We ran PET-MAD-S 1.6 (machine-learned potential) on Bi<sub>7</sub>As (R3m, no. 160) and found that its VRH shear modulus G is 13.39 GPa, its Hill-averaged Young's modulus is 34.90 GPa, its frequency of the highest optical mode at Γ in the computed cell is 153.8 cm^-1, its Poisson's ratio (Hill) is 0.303, its speed of sound (longitudinal, polycrystalline) is 2.285 km/s and its polycrystalline transverse sound velocity is 1.214 km/s.
We ran r2SCAN on L10 CuNi (P4/mmm, no. 123) and found that its VRH shear modulus G is 69.49 GPa, its Hill-averaged Young's modulus is 186.6 GPa, its Poisson's ratio (Hill) is 0.343, its speed of sound (longitudinal, polycrystalline) is 5.572 km/s, its polycrystalline transverse sound velocity is 2.725 km/s and its Debye temperature from elastic constants is 411.7 K. As measured, Cu0.5Ni0.5 (alloy, Fm-3m) has a Young's modulus of 200 GPa (film, homogeneous annealed foil, (111) texture, in-plane, microtensile test).
We ran SevenNet-l3i5 (machine-learned potential) on ordered RbO<sub>3</sub>I<sub>0.5</sub>Br<sub>0.5</sub> (R3m, no. 160) and found that its VRH shear modulus G is 9.34 GPa, its Hill-averaged Young's modulus is 23.72 GPa, its elastic modulus C<sub>11</sub> is 36.29 GPa, its elastic modulus C<sub>12</sub> is 13.00 GPa, its elastic modulus C<sub>13</sub> is 11.11 GPa and its elastic modulus C<sub>33</sub> is 19.29 GPa.
We ran PET-MAD-S 1.6 (machine-learned potential) on ZrWN<sub>2</sub> (P-6, no. 174) and found that its VRH shear modulus G is 151.1 GPa, its Hill-averaged Young's modulus is 384.7 GPa, its elastic modulus C<sub>11</sub> is 448.7 GPa, its elastic modulus C<sub>12</sub> is 203.2 GPa, its elastic modulus C<sub>13</sub> is 171.4 GPa and its elastic modulus C<sub>33</sub> is 558.4 GPa.